With hybrid DFT (HSE06), we obtain for neutral interstitial H (Hᵢ) in CuSrO₆I in P312 (27 atoms per supercell, pure elements as reference) (remark: doubtful: two programs disagree under PBEsol) a formation energy E_f of -1.36 eV.
With HISS+SOC, we obtain for a Th₂N₂S(11-20) slab in P-3m1 (d_slab = 12.0 Å) an electron affinity χ of 1.72 eV.